DFT results

formula, symmetry, system, method, remark, result
Al1 Nb2 Sb3, P-4m2, -, optB88-vdW, -, average DOS within approximately ±0.2 eV of the Fermi level 0.270 states/eV per atom
Al1 Ga2 Pt2 Zn2, R-3m, using the MgPt2Zn2Ga2 cell parameters, TM, -, average DOS within approximately ±0.2 eV of the Fermi level 0.329 states/eV per atom
Ta4CN3, Pmm2, -, PBEsol+SOC, -, average DOS within approximately ±0.2 eV of the Fermi level 0.400 states/eV per atom
Ag1 Pt1 W1, P4/nmm, -, hybrid DFT (HSE06), -, average DOS within approximately ±0.2 eV of the Fermi level 0.328 states/eV per atom; Hill shear modulus 69.44 GPa; Young's modulus E in the Hill approximation 185.7 GPa; C11 392.1 GPa; C12 103.6 GPa; C13 121.7 GPa
C2 Ge1 Si7, R3m, (0001) in-plane biaxial strain of -2%, DFT (PBEsol), -, average DOS within approximately ±0.2 eV of the Fermi level 0.161 states/eV per atom; total energy per atom referenced to zero strain 7.048 meV per atom; average in-plane stress (tensile positive) -3.444 GPa
Ru3Sb2, P-3m1, -, DFT (PBEsol), -, average DOS within approximately ±0.2 eV of the Fermi level 0.805 states/eV per atom; Hill shear modulus 58.35 GPa; Young's modulus E in the Hill approximation 158.3 GPa; C11 287.3 GPa; C12 152.5 GPa; C13 138.1 GPa
Nb2 Pt1 Ti1, P42/mmc, -, PBEsol+SOC, -, average DOS within approximately ±0.2 eV of the Fermi level 0.759 states/eV per atom
Tl2Ga2AlSb5, R3m, -, HSEsol, -, average DOS within approximately ±0.2 eV of the Fermi level 0.022 states/eV per atom
D022 NbAl3, I4/mmm, under uniaxial strain of -1% in the [100] direction, hybrid DFT (HSE06), -, average DOS within approximately ±0.2 eV of the Fermi level 0.115 states/eV per atom; total energy per atom referenced to zero strain 1.121 meV per atom; uniaxial normal stress (compression negative) -2.309 GPa
Ag1 Si3 Sr1, I4mm, -, DFT (r2SCAN), -, "average DOS within approximately ±0.2 eV of the Fermi level 0.210 states/eV per atom; direction-averaged ωp 5.348 eV; in-plane Drude plasma frequency 6.323 eV; c-axis Drude plasma frequency 2.414 eV; orientationally averaged ρλ figure of merit 18.34 10⁻¹⁶ Ω m²; bulk resistivity × MFP, basal plane 13.64 10⁻¹⁶ Ω m²"
Cr3 Si1, Fm-3m, under uniaxial strain of -1.6% in the [001] direction, r2SCAN-L, doubtful, average DOS within approximately ±0.2 eV of the Fermi level 0.495 states/eV per atom; average vF 2.808 10⁵ m/s; spin polarization near EF -80.76 %; maximum local spin moment 1.621 μB; total energy per atom referenced to zero strain 2.062 meV per atom; uniaxial normal stress (compression negative) -3.865 GPa
Ir6 Ti1 W1, P4/mmm, -, DFT (r2SCAN), -, average DOS within approximately ±0.2 eV of the Fermi level 0.321 states/eV per atom
As2 Ga1 In2 Sb1, P3m1, -, DFT (r2SCAN), -, average DOS within approximately ±0.2 eV of the Fermi level 0.056 states/eV per atom
Ag1 La1 Zn2, F-43m, -, PBEsol+SOC, -, average DOS within approximately ±0.2 eV of the Fermi level 0.412 states/eV per atom; average vF 4.841 10⁵ m/s
Ti2CoAl3, R-3m, at 8 GPa, optB88-vdW, -, average DOS within approximately ±0.2 eV of the Fermi level 0.986 states/eV per atom
Ag1 In1, P21/m, -, HISS, -, average DOS within approximately ±0.2 eV of the Fermi level 0.258 states/eV per atom; average vF 11.66 10⁵ m/s
Ta4ZnAlN2, P-6m2, on the lattice of V4ZnAlN2, DFT (PBEsol), -, average DOS within approximately ±0.2 eV of the Fermi level 0.474 states/eV per atom
Hf1 Te1, P-6m2, under 2 GPa pressure, DFT-LDA, -, average DOS within approximately ±0.2 eV of the Fermi level 0.118 states/eV per atom
Cu1 Ir1, P4/nmm, -, hybrid DFT (HSE06), -, average DOS within approximately ±0.2 eV of the Fermi level 0.413 states/eV per atom; average vF 4.642 10⁵ m/s
As2 Lu1 Ta1, P63/mmc, -, optB88-vdW, -, average DOS within approximately ±0.2 eV of the Fermi level 0.064 states/eV per atom
Al1 Ta2, P63/mmc, -, SCAN+rVV10, -, average DOS within approximately ±0.2 eV of the Fermi level 0.625 states/eV per atom
Ge1 In1 N2 Zr4, P-6m2, -, rVV10, -, average DOS within approximately ±0.2 eV of the Fermi level 0.460 states/eV per atom
Ni1 Pd2 Sn1, Fm-3m, using the Pd2AgSn cell parameters, DFT-LDA, -, average DOS within approximately ±0.2 eV of the Fermi level 0.691 states/eV per atom; average vF 5.142 10⁵ m/s; maximum local spin moment 0.000 μB
AgSn2Te3, Immm, +2% uniaxial strain along [010], AM05, -, average DOS within approximately ±0.2 eV of the Fermi level 0.404 states/eV per atom
In1 Rh2 Zn1, P4/mmm, (110) in-plane biaxial strain of -1%, SCAN, -, average DOS within approximately ±0.2 eV of the Fermi level 0.301 states/eV per atom; average vF 6.658 10⁵ m/s
Co1 Cr1 N2, P63mc, -, PBEsol+SOC, -, average DOS within approximately ±0.2 eV of the Fermi level 0.658 states/eV per atom
Ti3ZrC4, P-6m2, -, HSE12+SOC, -, average DOS within approximately ±0.2 eV of the Fermi level 0.118 states/eV per atom
Se2 Te2 Ti1 Zr1, P3m1, under uniaxial strain of +0.5% in the [11-20] direction, r2SCAN+rVV10, -, average DOS within approximately ±0.2 eV of the Fermi level 0.275 states/eV per atom
A15 V3Al, -, -, r2SCAN+SOC, -, average DOS within approximately ±0.2 eV of the Fermi level 1.203 states/eV per atom; maximum local spin moment 0.476 μB; max. abs. orbital moment on a single atom 0.011 μB
Mg1 Rh1 Zn1 Zr1, F-43m, -, DFT-LDA, -, average DOS within approximately ±0.2 eV of the Fermi level 0.703 states/eV per atom; average vF 4.135 10⁵ m/s; Hill shear modulus 43.90 GPa; Young's modulus E in the Hill approximation 118.8 GPa; C11 169.8 GPa; C12 117.4 GPa
Ba1 Cu2 Li1, R3m, -, r2SCAN+D3(BJ), -, average DOS within approximately ±0.2 eV of the Fermi level 0.626 states/eV per atom; average vF 3.453 10⁵ m/s
Al7 Cd1 La2, P4mm, -, r2SCAN+rVV10, "doubtful: the average over energy may be far from the value at the Fermi level itself, and can even change the other way", average DOS within approximately ±0.2 eV of the Fermi level 0.400 states/eV per atom